Simulation summary

Formula & Symmetry & Case & Functional & Remark & Result \\
\hline
oxidative addition Ni(CO)₃(g) + HF(g) → NiHF(CO)₃(g) & - & - & transition-state theory with Eckart tunneling on ωB97M-V//ωB97X-D3(BJ) & this method missed its lab check on rates; may be far slower at low pressure & log10 P_rxn (per collision, T = 100 °C, high-pressure limit) -24.7; log10 P_rxn (per collision, T = 200 °C, high-pressure limit) -20.2; log10 P_rxn (per collision, T = 300 °C, high-pressure limit) -17.2; log10 P_rxn (per collision, T = 400 °C, high-pressure limit) -15.1 \\
gaseous MoH(OSi(OSiH3)3)(MeCp)(CO)(NO) & - & - & ωB97X-D3(BJ) & - & molecular dipole moment 5.42 D \\
gas-phase ligand exchange Mo((CH3)3CN)2Cl2 + BH3 → MoH((CH3)3CN)2Cl + BH2Cl & - & - & collision-limit rate theory on PW6B95-D3(BJ)//ωB97X-D3(BJ) & not checked against measurements; no saddle was found, and the real rate may be far lower; the pair may be trapped as a complex & upper bound on log10(k∞/cm³ molecule⁻¹ s⁻¹) at 100 °C -11.8; upper bound on log10(k∞/cm³ molecule⁻¹ s⁻¹) at 200 °C -11.0; upper bound on log10(k∞/cm³ molecule⁻¹ s⁻¹) at 300 °C -10.5; upper bound on log10(k∞/cm³ molecule⁻¹ s⁻¹) at 400 °C -10.1 \\
4H-silicon carbide & - & V_Si-Fᵢ pair, most stable geometry for each charge state & hybrid DFT (HSE06) & the spin is unsure; not checked against measurements & minimum principal component of the elastic dipole tensor, charge state -1, Fermi level at the valence band maximum (positive for expansion) 7.5 eV; middle principal elastic dipole moment at charge -1, Fermi level at VBM (sign convention: positive expands the crystal) 9.8 eV; maximum eigenvalue of the elastic dipole tensor Pij for q = -1 and EF = E_VBM (positive = expansive) 14.0 eV \\
amorphous In-Ga-Zn oxide (In:Ga:Zn = 2:1:3) & - & O atom (neighbours Zn at 2.00 Å (which has 4 O), In at 2.12 Å (5 O), In at 2.20 Å (4 O), Zn at 2.27 Å (5 O); 2.88 Å from the defect) at an O vacancy (charge 0; the missing O was bonded to 3 In and 1 Zn; nearest metals Zn at 1.9 Å, In at 1.9 Å, In at 2.1 Å, In at 2.3 Å and Ga at 3.3 Å) & r²SCAN ΔSCF & not checked against measurements; a learned potential made the glass & O 1s chemical shift in binding energy, referenced to the average of all O sites in the defect-free film -0.74 eV \\
rutile SnO2 & P42/mnm & Ni on Sn's site, charge -1, spin 3/2, about D2h symmetry, nucleus: Sn with 6 O at 2.04 to 2.09 Å, 3.15 Å from the atom with the most spin, mean of 2 alike & hybrid DFT (HSE06) & the ground state is unsure; the isotropic part lacks core polarization & smallest-magnitude principal value of the ¹¹⁹Sn hyperfine tensor 52.9 MHz; intermediate-magnitude principal component of the tin-119 hyperfine interaction 54.9 MHz; largest-magnitude principal value of the ¹¹⁹Sn hyperfine tensor 56.2 MHz \\
Ta₃N₅ (tantalum(V) nitride) & Cmcm, #63 & Ag_Ta center, occupying 8f with 6 N neighbours at an average 2.09 Å & DFT (r2SCAN) & this charge state isn't settled & Bader charge of the Ag atom in charge state -2 0.94 e \\
amorphous GaZnO_x (Ga/Zn = 5/1) & - & O atom (bonded to 2 Ga and 1 Zn; 3.99 Å from the defect) at interstitial H (charge +1; as a hydroxyl; nearest metals Ga at 2.3 Å, Ga at 2.4 Å, Ga at 2.6 Å, Zn at 2.6 Å and Ga at 3.1 Å) & LAK on r²SCAN geometries & such values missed their lab check; a learned potential made the glass & ¹⁷O QCC (C_Q) 5.31 MHz \\
bare a-InGaZnO₄ & - & N atom (in C2H6N; bonded to 2 C, and to Ga of the surface) of the adsorbed product of the step Ta(NMe2)5 → Ta(NMe2)4* + NMe2*, surface coverage 0.86 nm⁻² & PBEsol ΔSCF on r²SCAN+rVV10 geometries & not checked against measurements; one small patch, and a learned potential made the glass; the product may have lower forms & N 1s core-level shift referenced to N with 2 C neighbours and one Ta neighbour in Ta(NMe2)5 vapour, averaged over 5 such atoms 1.02 eV \\
Ti(CH₃CH(CH₃)OH)(NH₂)* on N–Ti-terminated TiN(100) & - & - & RPBE//rev-vdW-DF2 & the same calculation in rev-vdW-DF2 missed its lab check; some starts fell apart, so it may be short-lived & formation energy w.r.t. Ti(s) + CH₄(g) + H₂O(g) + NH₃(g) + H₂(g) 3.17 eV \\
amorphous Ga-Zn oxide (Ga:Zn = 2:1) & - & O atom (bonded to 2 Ga and 2 Zn at 1.87 to 2.17 Å), defect-free, quenched sample 5 & LAK on r²SCAN geometries & such values missed their lab check; a learned potential made the glass & ¹⁷O QCC (C_Q) -4.24 MHz \\
m-hafnia & - & Ca_Hf-Cuᵢ pair, charge +2, spin 1/2, about C1 symmetry, nucleus: Cu with 4 O at 1.80 to 1.83 Å, 1 Ca at 2.56 Å and 1 Hf at 2.60 Å, part of the defect, 3.86 Å from the atom with the most spin & hybrid DFT (HSE06) & not checked against measurements & ⁶³Cu quadrupole coupling constant CQ 66.9 MHz; ηQ 0.01 \\